Calculated properties

Calculations on polar orthorhombic (Pca21) Hf0.5Zr0.5O2 with Mn on 3.12% of the cation sites and compensating vacancies on 1.56% of the O sites (stress-free, one quasi-random Zr16Hf15MnO63 cell, single domain, axis 1 the long one and 3 along the polarization as counted from fluorite) with DFT-HSE06 (remark: not checked against measurements) yield a stiffness tensor element c44 of 87 GPa, a stiffness tensor element c55 of 79 GPa and a stiffness tensor element c66 of 118 GPa. With r²SCAN+rVV10, we obtain for wurtzite-structure GaN ((0001) film with εxx = εyy = +3% in the film plane, all dipoles reversed together via the layered hexagonal structure) a Ps = ΔP/2 along the c axis of 123.4 μC/cm², a mean anion shift relative to the cation sublattice of 1.186 Å and an average effective charge carried by an anion during switching of -3.07 e. Calculations on a C atom (in C3H7Cl2Si; bonded to 2 H and 2 C) of reacted Si(nPr)Cl3 (split into C3H7Cl2Si (on O) and Cl (on Mo)) on Mo(110), with half a layer of O in threefold hollows (2×1) (coverage 0.89 per nm²) with PBEsol ΔSCF on r²SCAN+rVV10 geometries (remark: its lab check passed, but had no case like this; other products may be lower) yield an EB(C 1s) (EF = 0, calibrated to one experimental line) of 284.61 eV. Calculations on a surface O atom (bonded to 3 Al; accepting an H bond from O; 2.9 Å below the adsorbate-free surface's top heavy atom) beside intact adsorbed SiH2Cl2 on OH-terminated amorphous Al₂O₃ (7.2 OH nm⁻²) (coverage = 0.90/nm2) with r²SCAN ΔSCF on r²SCAN+rVV10 geometries (remark: its lab check passed, but had no case like this; one small patch, and a learned potential made the glass; the surface is metastable, as it has a lower form; a bond of the surface opens) yield an O 1s binding energy (referenced to the vacuum level of the adsorbate-free surface, calibrated to one measured line) of 536.06 eV, an EB(O 1s) − EB(substrate O 1s) of 0.03 eV, an O 1s initial-state shift vs. the substrate line of -0.05 eV and an O 1s final-state shift vs. the substrate line of 0.08 eV. With DFT-r2SCAN, we obtain for near-interfacial H_i defect in an a-SiO₂/a-InGaZnO₄ stack (host a-SiO₂, depth from interface 2: 6.0 Å, bonded neighbors: 1 O at q = +1, 1 Si at q = -1, Fermi level: VBM of a-InGaZnO₄, reservoir: H₂ molecules) (remark: one site in one model; not checked against measurements) a defect formation energy E_f for q = 0 of 2.28 eV. Calculations on the bond-breaking step that turns adsorbed CH₃CH(CH₃)NCCH₃ into adsorbed CH₃CH(CH₃)NCCH₂ plus hydrogen adatom on Al/Ni-terminated NiAl(110) with rev-vdW-DF2 (remark: not checked against measurements) yield a ΔEr (each adsorbed species calculated separately) of 0.32 eV. Calculations on a freestanding 1.83 nm thick membrane with (111) surface orientation, made of cubic W (wolfram) (space group Im-3m) (20 monolayers) with PBEsol + non-self-consistent spin-orbit coupling on rescaled r²SCAN geometries yield a DOS at EF of 0.433 states/(eV atom). Calculations on an ordered monolayer of the thiol C4H10S (R-SH → RS* + H*, R = butyl, H* on a surface anion) on bare monoclinic WO3(001) (3.69 molecules per nm², 2 per cell) with rev-vdW-DF2 (remark: this kind of calculation missed its lab check; such changes were mostly too negative; protons moved, so the layer isn't quite the equation's product) yield a coating-induced vacuum level shift without band bending of -1.93 eV. With PBE0-D3(BJ) on r²SCAN+rVV10 geometries, we obtain for one Ar atom in AlN with an amorphous structure (at the bottleneck of one simulation cell, within a ring of 5 Al and 5 N, centered 1.68 Å from the nearest atom of the unperturbed glass, shortest contact Ar···N 2.36 Å) (remark: not checked against measurements; a learned potential made the glass; bonds of the glass change; a lower path may be missing) an activation energy for permeation, from the gas phase to the top of the easiest path through the glass of 7.16 eV and a diffusion barrier (highest point on the lowest-barrier path through the glass, relative to the lowest-energy site) of 4.03 eV. With DFT-r2SCAN, we obtain for an O atom (bonded to 2 In and 1 Ga; 2.77 Å from the defect) at interstitial H (charge -1; as a hydroxyl; nearest metals Zn at 2.3 Å, In at 2.5 Å, In at 2.8 Å, Zn at 2.8 Å and Ga at 3.1 Å) in amorphous In-Ga-Zn-O (In:Ga:Zn = 1:1:2) (remark: not checked against measurements; a learned potential made the glass; it may ionize in a larger cell; metals trap two of the electrons, and in HSE06 such forms are almost never as stable as charge +1; includes a lasting rearrangement of the glass; without the cell's charged background, about 0.2 eV higher per unit of positive charge; with the core hole its sign may differ) an O 1s BE shift (initial state only) vs. mean O BE of the defect-free film of -0.15 eV and an O 1s binding energy shift in the initial-state approximation, relative to the same atom without the defect of 0.12 eV. Calculations on polar orthorhombic (Pca21) Hf₀.₅Zr₀.₅O₂ with Y on 12.5% of the cation sites and Ta on 12.5% of the cation sites (zero pressure, one Hf₁₂Zr₁₂Y₄Ta₄O₆₄ SQS) with r²SCAN+rVV10 yield a cell volume normalized per cation site of 33.82 Å^3 and an average anion off-centring along the polar direction, relative to the fluorite sites of 0.284 Å. With HSE06 (partly with r²SCAN force constants) + T-matrix and Boltzmann transport, we obtain for the Feᵢ defect in cubic C (carbon) (space group Fd-3m) (net charge: +1, unpaired electrons: 1, free-carrier scattering omitted) (remark: the same calculation in r2SCAN missed its lab check on dopants that give free carriers; leaves out scattering by the defect's spin or reorientation; rough, as it's largely extrapolated to long waves; from a small supercell, whose images affect the defect strongly) a phonon heat conductivity for 1 × 10²¹ defects per cubic centimeter at 300 K of 112 W/mK. Calculations on the band of the Si-O stretch of OH bonded to Si (mixed with the motion of the slab's own bonds; the higher in wavenumber of 2 such; one mode per cell) at the reacting site after the step O-H* + Mo(NtBu)2(NMe2)2 → O-Mo(NtBu)2(NMe2)* + HNMe2 on α-cristobalite SiO₂(101) with a single-silanol density of 4.9 nm⁻² (lateral cell size 1.6 nm²) with r²SCAN+rVV10 (remark: not checked against measurements; the product may have lower forms) yield an infrared intensity per cell for polarization perpendicular to the surface of 69 km/mol. With scalar-relativistic r²SCAN, we obtain for the Ca + As system (two neutral atoms in free space) (lowest-energy state found, separate α and β spatial orbitals) a 2M_S at R = 1.1 Å of 1, a 2M_S at R = 1.2 Å of 1, a 2M_S at R = 1.3 Å of 1, a 2M_S at R = 1.4 Å of 1, a 2M_S at R = 1.5 Å of 1 and a 2M_S at R = 1.6 Å of 1. With B2GP-PLYP-D3(BJ)//ωB97X-D3(BJ), we obtain for I⁺ fragment ion production via e⁻ + SbI₂ → SbI + I⁺ + 2e⁻ in the gas phase (remark: not checked against measurements) a thermochemical reaction threshold ΔE(0 K) of 12.33 eV. With ωB97M-V/SMD//B3LYP-D4 with 12 explicit outer waters, we obtain for the aqueous equilibrium [TeOF(OH)4]⁻ ⇌ [TeO2F(OH)3]²⁻ + H⁺ (remark: this method missed its lab check; the method's mean absolute error on like measurements is 1.6 log units) an acid dissociation constant (pKa) at 25 °C of 7.7 and a ΔG°_rxn(25 °C) of 43.7 kJ mol⁻¹. With LAK on r²SCAN geometries, we obtain for an O atom (of a hydroxyl; neighbours In at 2.17 Å (which has 6 O), In at 2.28 Å (6 O), In at 2.46 Å (4 O); H at 1.051 Å; 1.05 Å from the defect) at interstitial H (charge -1; as a hydroxyl; nearest metals Zn at 2.4 Å, Zn at 2.5 Å, In at 2.6 Å, In at 2.6 Å and In at 2.7 Å) in amorphous In-Ga-Zn-O (In:Ga:Zn = 2:1:3) (remark: such values missed their lab check; a learned potential made the glass; metals trap two of the electrons, and in HSE06 such forms are almost never as stable as charge +1; includes a lasting rearrangement of the glass; the sign means little, as η is near 1) a ¹⁷O quadrupole coupling C_Q (eQV_zz/h) of 2.42 MHz and an EFG asymmetry parameter η of 0.98. Calculations on the Ia-3 phase of In₂O₃ with niobium incorporated at 3.12% of its indium sites (9.5×10²⁰ dopants per cm³) (ordered neutral dopants, site CN = 6 (O neighbors), undoped-host lattice (r2SCAN), site sym. 2, w/o SOC) with HSE06 on r²SCAN geometries (remark: not checked against measurements; another form is close in energy, and other methods may prefer it; its carriers just fill a band of the ordered array, and might be free in a random alloy) yield a ΔE_VBM (doped minus undoped, host cores aligned) of -0.083 eV, a VBM spectral weight of 89 %, a percentage contribution of niobium to the valence band maximum (VBM) of 0.0 %, a CBM energy of the doped crystal relative to the pristine CBM, after alignment at the host cores of -0.177 eV, a remaining spectral weight at the bottom of the conduction band of 98 % and a niobium character of the conduction band edge of 0.5 %. With LAK, we obtain for Y5Si3 (space group P63/mcm) (r2SCAN structure) a ρ₀λ product along a (constant mean free path approximation) of 47.9 ×10⁻¹⁶ Ω m², a resistivity–mean free path product for transport along c, constant-λ approximation of 34.0 ×10⁻¹⁶ Ω m² and a ρ×λ figure of merit (constant mean free path, from the isotropic average of the conductivity tensor) of 42.1 ×10⁻¹⁶ Ω m². Calculations on H₂PO₄⁻-mediated hydrolysis of the Si–O linkage in the SiO₂ model compound Si(OH)₃-OSi(OH)₃ under aqueous conditions (3 extra explicit H2O, [etchant] = 1 M, associative pathway) with r²SCAN-D4/SMD//B3LYP-D4 (remark: this method missed its lab check; the change with temperature is unreliable) yield a base-10 logarithm of the per-bond Eyring rate in s⁻¹ at 80 °C and an etchant concentration of 1 mol L⁻¹ of 2.6 and a base-10 logarithm of the per-bond Eyring rate in s⁻¹ at 160 °C and an etchant concentration of 1 mol L⁻¹ of 4.3. Calculations on O⁺ fragment ion production via e⁻ + NbOCl₃ → NbCl₃ + O⁺ + 2e⁻ in the gas phase with CCSD(T)//ωB97X-D3(BJ) (remark: not checked against measurements; some of this molecule's thresholds have a large triples correction) yield a thermochemical reaction threshold ΔE(0 K) of 21.16 eV. With r²SCAN+rVV10, we obtain for the band of the rock of SiH3 bonded to Si (2 modes per cell) at the reacting site after the step Si2H6(g) → Si2H5* + H* (at the two atoms of one dimer (bare Si and bare Si)) on clean Si0.25Ge0.75(001)-2×1 (lateral cell size 2.5 nm²) (remark: the product may have lower forms) a band composition (share of the assigned motion) of 50 %. Calculations on the fragmentation of gaseous ClO⁺ to O⁺ and neutral Cl with ωB97M-V//ωB97X-D3(BJ) (remark: not checked against measurements; unsure, as CCSD(T) disagrees) yield a dissociation energy at 0 K of 5.75 eV. Calculations on a Br atom (bonded to 3 Rh of the surface) of adsorbed atomic Br on clean Rh(111) (coverage = 1.01/nm2) with r²SCAN ΔSCF on r²SCAN+rVV10 geometries yield an EB(Br 3d5/2) (EF = 0, calibrated to one experimental line) of 69.09 eV.